Computed values

- Lu$_5$Si$_3$ [P6$_3$/mcm]: HSE06 hybrid DFT density of states within about 0.4 eV of the Fermi level 0.384 states/eV per atom